Calculated properties

the reaction cyclo[CH(O)CHCHCHCH]* → (Cp)* + O* on Cu(111) by harmonic transition-state theory on RPBE//rev-vdW-DF2 => log10(k_1/s⁻¹), forward step, T = 200 °C 9.9, log10(k_1/s⁻¹), forward step, T = 300 °C 10.5, log10(k_1/s⁻¹), forward step, T = 400 °C 11.0, common logarithm of the rate constant of the back reaction in s⁻¹ per site, at 300 °C and unit coverages 4.5
InP (F-43m) with Hg on 1.56% of the In sites (3.1×10²⁰ cm⁻³), periodic array of neutral dopants, at the undoped r2SCAN+rVV10 lattice, no spin-orbit coupling by TASK on r²SCAN geometries (remark: not checked against measurements) => doping shift ΔE_v of the lowest-energy component of the split VB edge -0.346 eV, share of the valence-band-edge spectral weight in the lowest split level 10 %, doping shift ΔE_v of the second-lowest-energy component of the split VB edge 0.088 eV, spectral weight of the second-lowest sublevel of the split valence band edge 89 %
amorphous In-Ga-Zn-O (In:Ga:Zn = 2:1:3), Zn atom (bonded to 4 O at 1.90 to 2.03 Å), defect-free quenched configuration #5 by r²SCAN with semicore states (remark: such values missed their lab check; a learned potential made the glass) => ⁶⁷Zn quadrupolar coupling constant C_Q 13.3 MHz
a-In-Ga-O (cation ratio In:Ga = 3:1), In atom (with a share of the trapped electrons; neighbours O at 2.03, 2.17 and 2.18 Å; nearest metal In at 3.10 Å; 1.5 Å from the defect) at an O vacancy (charge 0; the missing O was bonded to 4 In; nearest metals In at 1.5 Å, In at 2.2 Å, In at 2.2 Å, In at 2.5 Å and In at 3.7 Å) by DFT-r2SCAN (remark: such values missed their lab check, which had only other elements; a learned potential made the glass) => C_Q(¹¹⁵In) -222 MHz, EFG asymmetry parameter η 0.39
dissociative attachment of an electron to an isolated LaCl3(py) molecule to give LaCl2(py) and an atomic chlorine anion, py: pyridine by r²SCAN-D4//ωB97X-D3(BJ) (remark: not checked against measurements) => 0 K thermochemical threshold energy 1.42 eV
amorphous GeSe2, one NH3 molecule, at one cell's bottleneck, centred 2.15 Å from the nearest atom of the undisturbed glass, closest contact H to Se 2.62 Å, at the transition state by r²SCAN+rVV10 (remark: a learned potential made the glass; one of the path's saddles is unconfirmed, so the barrier may be too low; a lower path may be missing) => net molecular charge (Bader) 0.01 e, greatest distance between bonded atoms of the molecule 1.021 Å, max. glass-atom displacement 1.25 Å, glass-network distortion energy ΔE_dist 0.39 eV
OH-terminated α-cristobalite SiO2(101) with 4.9 single Si-OH groups per nm², band of the Si-O stretch of O bonded to Hf and Si (mixed with the Hf-O stretch of O bonded to Hf and Si; one mode per cell) at the reacting site before the step O-HfCl3* + HCOOH → O-HfCl2(O2CH)* + HCl (earlier: HfCl4 binds at O-H and loses Cl as HCl), cell area 1.6 nm² by r²SCAN+rVV10 (remark: such values missed their lab check in r2SCAN+rVV10) => wave number (harmonic) 1031 cm-1, ω_harm (D in place of H) 1033 cm-1
gaseous SnPhCl3, name: trichloro(phenyl)tin by binary-encounter-Bethe (BEB) theory on G0W0 levels//ωB97X-D3(BJ) (remark: not checked against measurements) => electron-impact total ionization cross section (TICS) at 10 eV 0.0194 Å², electron-impact total ionization cross section (TICS) at 12 eV 0.734 Å², electron-impact total ionization cross section (TICS) at 15 eV 4.04 Å², electron-impact total ionization cross section (TICS) at 20 eV 10.4 Å², electron-impact total ionization cross section (TICS) at 30 eV 19.1 Å², electron-impact total ionization cross section (TICS) at 50 eV 25.9 Å²